DD-r2SCAN gives carbon substituting for oxygen paired with fluorine substituting for oxygen in quartz (SiO₂) (space group P3₂21, trigonal) (spin state with total moment 1 μB for defect charge 0 and 0 μB for defect charge -1) (remark: such values missed their lab check) a PL FWHM (0 K, electron capture, initial charge 0) of 0.71 eV and a luminescence band width at 0 K for capture of a hole by the defect with charge -1 of 0.71 eV.
rev-vdW-DF2//r2SCAN+rVV10 gives RuO₄ on amorphous HfO₂ bearing 6.7 nm⁻² F (adsorbed as the whole molecule, 0.84 per square nanometre) (remark: not checked against measurements; the gap nearly closes, so it's sensitive to the cell and method; one small patch, and a learned potential made the glass; the surface is metastable, as it has a lower form) an adsorption energy (negative if bound) of -0.76 eV.
PBEsol ΔSCF on r2SCAN+rVV10 geometries gives a Ga atom (in C2H6GaO; bonded to O and C, and to 2 O of the surface) of the adsorbed product of the step O-GaMe2* + N2O → O-GaMe(OMe)* + N2 (earlier: GaMe3 binds at O-H and loses Me as CH4) on hydroxylated β-Ga2O3(010), with 5.8 terminal OH and 5.8 bridging OH per nm² (coverage 0.73 per nm²) (remark: not checked against measurements; the product may have lower forms) a Ga 2p3/2 binding energy shift relative to Ga bonded to 3 C in gas-phase trimethylgallium of -0.25 eV.
G₀W₀@r2SCAN + r2SCAN relaxation energies predicts that bromine substituting for oxygen in YAG (Y₃Al₅O₁₂) (space group Ia3̄d, cubic) (remark: an unsure finite-size correction; the carriers may be the host's own; a charge may not be stable; the host's gap may be too narrow; not converged with the cell's size; not checked against measurements) has a transition level ε(4+/2+) measured from the VBM of 0.52 eV.
LAK ΔSCF on r2SCAN geometries predicts that a metal with a share of the trapped electrons at interstitial H (charge -1; with two electrons trapped on metals) in amorphous In-Ga-Zn-O (In:Ga:Zn = 1:4:1) (remark: not checked against measurements; a learned potential made the glass; some sites may ionize in a larger cell; most sites include a lasting rearrangement of the glass; most sites are probably less stable than at charge +1) has a 1σ spread of the Ga 2p core-level binding-energy shift over 17 sites where that atom is Ga of 0.33 eV.
DFT-r2SCAN gives titanium substituting for indium paired with interstitial oxygen in bixbyite In₂O₃ (space group Ia3̄, cubic) (charge -1, C1 symmetry, atom: the defect's O, with 1 Ti, 2 In and 4 O as neighbours) a highest local vibrational mode (LVM) frequency with only this atom allowed to move of 696 cm^-1, a second-highest vibrational wavenumber from the single-atom partial Hessian (all other atoms frozen) of 521 cm^-1 and an Einstein wavenumber along the softest principal axis (all other atoms fixed) of 258 cm^-1.
DFT-r2SCAN gives an O atom (bonded to 4 Zn; 3.05 Å from the defect) at an O vacancy holding one H (charge +1; as H on metal; the missing O was bonded to 4 Zn; nearest metals Zn at 1.9 Å, Zn at 1.9 Å, Zn at 2.1 Å, Zn at 2.6 Å and Zn at 3.2 Å) in amorphous In-Zn oxide (In:Zn = 1:5) (remark: not checked against measurements; a learned potential made the glass; without the cell's charged background, about 0.2 eV higher per unit of positive charge; with the core hole its sign may differ) a ΔE_B(O 1s, initial state) with respect to the pristine-film O average of 0.43 eV and an initial-state chemical shift of the O 1s XPS binding energy from the same atom's defect-free value of 0.12 eV.
RPBE//rev-vdW-DF2 gives SiH3CH3 adsorbed on Si-terminated tetragonal WSi2(112) precovered with 18.5 W per nm² (1.24 nm² cell) (remark: the same calculation in rev-vdW-DF2 missed its lab check on clean surfaces; an adsorbed state may be short-lived; it may split as it lands; the layer is metastable; it binds differently on the clean surface) an E_ads − E_ads(clean surface), positive if weaker of -2.42 eV.
HSE06 on r2SCAN geometries predicts that an ordered substitutional alloy with Cd occupying 1/8 of the In sites in In1 P1 (space group F4̄3m, cubic) (neutral In₇CdP₈ supercell, space group F4̄3m, uniaxial tension along [111], all other stress components relaxed) (remark: on a coarse k-mesh that may miss the band edges) has a HOMO–LUMO gap at the maximum r2SCAN stress (zero if the dopant introduces carriers) of 0.00 eV.
harmonic transition-state theory on RPBE//rev-vdW-DF2 gives the Si₂Cl₆* → 2 SiCl₃* step on the Ni/Si-terminated NiSi(111) surface at a precoverage of 1.7 CH₂CHCH₂ per nm² (surface cell area 1.16 nm²) (remark: the layer rearranges into a higher form than its reference, and a lower one may exist; DFT didn't follow the whole path; may be too fast, as any rise to the separated fragments isn't counted; the reactant is unbound in this method, so this means little) a decadic logarithm of the forward rate coefficient in s⁻¹ at 200 °C of -10.5, a decadic logarithm of the forward rate coefficient in s⁻¹ at 300 °C of -6.5 and a decadic logarithm of the forward rate coefficient in s⁻¹ at 400 °C of -3.7.
HSE06 at r2SCAN's lattice gives nitrogen on the boron site in B1 N1 (space group F4̄3m, cubic) (Cs geometry, charge q = -1) a mean separation of the defect's nitrogen atom from 2 neighbouring nitrogen atoms of 1.437 Å.
r2SCAN on HSE06 geometries gives carbon substituting for oxygen paired with titanium substituting for zirconium in monoclinic ZrO₂ (charge +1, spin 1/2, on the O site with 3 Zr at a mean 2.09 Å, about C1 symmetry, nucleus: Ti with 1 C at 1.97 Å and 6 O at 1.98 to 2.28 Å, part of the defect, 1.97 Å from the atom with the most spin) (remark: transition-metal guests' couplings missed their lab check; this charge is never the stable one; much of the isotropic part may be the PAW potential's error; the orbital term is left out, and may be large; in a test radical the isotropic part was over 25% off the all-electron value) an A_iso(⁴⁷Ti) of 1.34 MHz.
r2SCAN with HSE06 band edges predicts that an interstitial chromium atom in cubic perovskite SrTiO₃ (remark: a lower state may be missing) has a zero-phonon line for electron capture in charge state +4 of 1.72 eV, a d_FC (electron capture, initial charge state +4) of 1.12 eV, a mean phonon energy of the q → q − 1 electron-capture transition with q = +4 of 74 meV, a S (Huang–Rhys, lower bound) for e⁻ capture at q = +4 of 15.1 and a classical electron capture barrier for charge state +4 of 0.08 eV.
rev-vdW-DF2//r2SCAN+rVV10 predicts that the reaction Hf(NMe2)4* → Hf vacancy + Hf(NMe2)4(g) at a top Hf atom (originally bonded to 6 F) on amorphous form of HfF₄ (1.39 nm² surface cell) (remark: not checked against measurements; a state may be metastable; one site of one small amorphous model) has an E_des of the etch product of 2.06 eV.
RPBE//r2SCAN+rVV10 gives the reaction O-H* + CoCp(CO)2 → O-Co(CO)2* + CpH (first ligand exchange) on hydroxylated α-Al₂O₃(0001) surface (15.3 bridging OH nm⁻²) (1.37 nm² surface cell) (remark: not checked against measurements; includes a rearrangement after desorption; other bonds change too) a product desorption energy of -2.03 eV.
ωB97M-V/C-PCM//B3LYP-D4 predicts that Ge-O bond breaking by F⁻(aq) in GeO₂ modeled as a Ge(OH)₃-OGe(OH)₃ cluster (1 additional explicit water molecule(s), etchant 1 mol/L, associative pathway) (remark: this method missed its lab check; with so few waters the barrier may be far off) has a Gibbs energy of activation at 25 °C taken as the largest increase from the reactants or any preceding minimum of 62.6 kJ/mol and a log10 of the Eyring rate constant per bond (s⁻¹) at 25 °C and 1 M etchant of 1.8.
HSE06 ΔSCF predicts that a Si atom (bonded to 1 O at 1.64 Å, 2 C at 1.90 to 1.98 Å and 1 Si at 2.40 Å; 1.9 Å from the defect's centre; 0.6 Å into the 4H-SiC from the interface at the Si face (0001) of 4H-SiC) at a C vacancy (charge -2; 1.3 Å into the 4H-SiC from the interface at the Si face (0001) of 4H-SiC) in a stack of SiO2 on the polar faces of 4H-SiC (remark: atoms' shifts narrowly missed their lab check; one small model of the interface; the frozen core made Si's shifts 12% too large in test molecules) has a ΔBE(Si 2p) vs. the interior average of defect-free 4H-SiC of -1.35 eV.
DFT-HSE06 gives gallium substituting for silicon paired with a carbon vacancy in 4H-SiC (4H polytype, charge 0, spin 1/2, on the hexagonal site of Si and the quasi-cubic site of C, about Cs symmetry, nucleus: C with 4 Si at 1.87 to 1.89 Å, 1.87 Å from the atom with the most spin, mean of 2 alike) an isotropic ¹³C hyperfine coupling constant of 26.9 MHz, a ¹³C anisotropic hyperfine parameter b (A∥ = a + 2b) of 3.53 MHz, a N↑ − N↓ in the atom's Voronoi cell of 0.041 electrons, a PAW-sphere s spin population of the atom of 0.004 electrons and a net p-electron spin within the atom's projector augmented-wave sphere of 0.016 electrons.
DFT-r2SCAN predicts that an O atom (bonded to 2 In and 2 Zn; 3.10 Å from the defect) at interstitial H (charge -1; as H on metal; nearest metals In at 1.8 Å, In at 1.9 Å, In at 2.7 Å, In at 3.0 Å and Zn at 3.2 Å) in amorphous In-Ga-Zn-O (In:Ga:Zn = 3:2:1) (remark: not checked against measurements; a learned potential made the glass; usually not the lowest form at this charge; without the cell's charged background, about 0.2 eV higher per unit of positive charge; with the core hole its sign may differ) has a ΔE_B(O 1s, initial state) with respect to the pristine-film O average of -0.07 eV and an initial-state chemical shift of the O 1s XPS binding energy from the same atom's defect-free value of 0.24 eV.
r2SCAN molecular dynamics gives one impact of a neutral 25 eV Kr atom on p(2×2)-reconstructed clean Si(100) with buckled dimers (θ = 0° from the surface normal, impact parameter b = 1.79 Å (Si, top layer) and 0.84 Å (Si, depth 1.4 Å), T_slab = 0 K, depth = 0 at the topmost host atom, negative above) (remark: one trajectory, not a mean) a distance between the projectile and the closest atom at time 1.3 fs of 3.89 Å, a distance between the projectile and the closest atom at time 9.8 fs of 3.33 Å, a distance between the projectile and the closest atom at time 18.5 fs of 2.82 Å, a distance between the projectile and the closest atom at time 27.2 fs of 2.42 Å, a distance between the projectile and the closest atom at time 36.3 fs of 2.22 Å and a distance between the projectile and the closest atom at time 46.3 fs of 2.07 Å.
PBEsol ΔSCF on r2SCAN+rVV10 geometries predicts that a surface Ru atom (bonded to 9 Ru, and to O and C of the adsorbate; level with the adsorbate-free surface's top heavy atom; one of 2 alike) beside the adsorbed product of the step W(CO)6 → W(CO)5* + CO* on pristine ruthenium (0001) substrate (areal coverage of 0.99 per square nanometer) (remark: its lab check passed, but had no case like this; the product may have lower forms) has a Ru 3d5/2 core-level binding energy relative to E_F (calibrated against one experimental peak) of 279.88 eV and an E_B(Ru 3d5/2) − E_B(substrate Ru 3d5/2) of -0.11 eV.
DD-r2SCAN gives phosphorus substituting for nitrogen paired with a nitrogen vacancy in Ga1 N1 (spin state with total moment 0 μB for defect charge +3 and 1 μB for defect charge +2) (remark: one charge is never the lowest (negative U); such barriers missed their lab check, and real ones can be far lower) a non-radiative electron-capture barrier by Marcus theory, starting from charge state +3 of 1.22 eV, a classical barrier for hole capture at charge state +2 (configuration-coordinate diagram) of 0.01 eV and a Marcus barrier for valence-band hole capture by the +2 charge state of 0.01 eV.
LAK on r2SCAN geometries predicts that a Ga atom (neighbours O at 1.83, 1.86 and 2.02 Å; H at 1.95 Å; nearest metal Ga at 2.59 Å; 1.85 Å from the defect) with the most spin in its sphere at an O vacancy holding one H (charge 0; as H on metal; the missing O was bonded to 3 Ga; nearest metals Ga at 1.8 Å, Ga at 1.9 Å, Ga at 2.5 Å, Ga at 3.0 Å and Zn at 3.0 Å) in a-Ga-Zn-O (cation ratio Ga:Zn = 5:1) (remark: not checked against measurements; a learned potential made the glass; the isotropic part lacks core polarization; this form is never the stable one in HSE06) has a ⁶⁹Ga isotropic hyperfine coupling constant of 1550 MHz, a smallest-magnitude principal value of the ⁶⁹Ga hyperfine tensor of 1474 MHz, a principal ⁶⁹Ga HFCC (middle in magnitude) of 1482 MHz and a ⁶⁹Ga hyperfine principal value (largest in magnitude) of 1693 MHz.
HISS predicts that a-In-Nb-O (In:Nb = 5:1) containing an H_i defect (site average) (remark: a learned potential made the glass; leaves out levels buried in the valence band, so may be too shallow) has a Kohn-Sham eigenvalue of the occupied H state minus E_CBM (q = -1) of -3.18 eV.
DFT-r2SCAN gives substitutional N on an O site near the amorphous SiO₂/amorphous InGaZnO₄ interface (6.3 Å deep in a-InGaZnO₄, measured from interface 2) (remark: one site in one model; the glass itself may hold the carrier; includes a wider rearrangement of the stack; an unsure charge correction; the same calculation in HSE06 missed its lab check) a thermodynamic transition level ε(+3/+2) relative to the valence band maximum of amorphous InGaZnO₄ of 1.26 eV.
LC-ωPBE-D3(BJ)/SMD//B3LYP-D4 gives the aqueous cleavage of the Ti-N bond of Ti(OH)3-NHTi(OH)3 (a cluster model of the oxidised surface of a nitride of Ti) by H2PO4⁻ (3 further explicit waters, etchant at 1 mol/L, a path on which the metal first binds the new group) (remark: this method missed its lab check; includes the metal's uptake of water; the metal may hold too few waters; forms with a further bridge, which can be much lower, were left out) a ΔG of the product complex vs. separated reactants (25 °C) of -109.9 kJ/mol.
rev-vdW-DF2 predicts that the band of the C-H stretch of CH3 bonded to N (3 modes per cell) at the reacting site after the step C-H* + Hf(NMe2)4 → C-Hf(NMe2)3* + HNMe2 on H/diamond(111) (one H on each outermost C) (cell area 0.9 nm²) (remark: the product may have lower forms) has an intensity-weighted mean harmonic frequency of 3039 cm^-1.
harmonic transition-state theory on optB88-vdW//rev-vdW-DF2 gives HCOOH(ad) → HCOO(ad) + H(ad) on Cp/Rh(211) (Cp precoverage 1.7 × 10¹⁴ cm⁻²) (surface cell area 1.78 nm²) (remark: the same calculation in rev-vdW-DF2 missed its lab check on clean surfaces' barriers; the search may have missed a lower arrangement of the layer; any barrier to entering the layer is left out) a log10 of the reactive uptake coefficient at 300 °C, excluding site blocking by the layer of 0.0.
optB88-vdW//rev-vdW-DF2 predicts that the reaction Ti(CH3)Cl3* → Ti(CH3)Cl2* + Cl* on Al-terminated γ-TiAl(110) precovered with 8.8 Cl per nm² (surface cell area 1.37 nm²) (remark: the same calculation in rev-vdW-DF2 missed its lab check on clean surfaces' barriers; the surface itself rearranges; counts from the reactant's rearranged layer; the top may be too high, as its layer is in a higher form than the reactant's; the search may have missed a lower arrangement of the layer; may include a further rebuilding of the surface; the layer is metastable; only an estimate, as no saddle converged; it binds differently on the clean surface) has a transition-state destabilization relative to the clean surface, both energies referenced to the gas (positive = less stable) of 4.26 eV.
DFT (LDA) predicts that monoclinic (P21/c) ZrO2 with uncompensated vacancies on 3.12% of the O sites (clamped to the polar phase's (001) plane at 0% biaxial strain, in its own lowest orientation, Zr32O62 cell) (remark: not checked against measurements) has a film energy relative to the polar orthorhombic phase (Pca2_1) film of -28.1 meV per formula unit.
r2SCAN on HSE06 geometries gives technetium substituting for aluminum in Al1 N1 (charge +2, spin 1, about C3v symmetry, nucleus: N with 4 Al at 1.87 to 1.90 Å, 3.7 Å from the atom with the most spin, mean of 6 alike) (remark: in a test radical the isotropic part was over 25% off the all-electron value) an isotropic hyperfine parameter A_iso of ¹⁴N of 0.47 MHz and a ¹⁴N anisotropic hyperfine constant b (A∥ = a + 2b) of 0.14 MHz.
DFT-r2SCAN predicts that beryllium substituting for boron paired with a boron vacancy in cubic BAs (space group F4̄3m, cubic) (ground-state configuration in each charge state) (remark: the spin is unsure; the pair may not be bound; not checked against measurements) has a relaxation volume at charge -2, Fermi level at the top of the valence band of 2.4 Å³, a relaxation volume in charge state -2 with the Fermi level at the conduction band minimum of 4.7 Å³, a minimum dE_f/dε over defect orientations for biaxial tensile strain in the (001) plane, q = -2, E_F at the VBM of -91 meV/%, a largest (most positive) strain derivative of the formation energy among defect orientations, (001) biaxial tension, charge state -2, Fermi level at the valence band maximum of 85 meV/%, a rate of change of the formation energy with uniaxial-stress tensile strain along [110], q = -2, Fermi energy at the valence band edge, lowest value over orientations of -86 meV/% and a strain coefficient of the formation energy (tension positive) for uniaxial loading along [110] with free lateral relaxation, most positive over orientations, charge -2, Fermi level at E_V of 169 meV/%.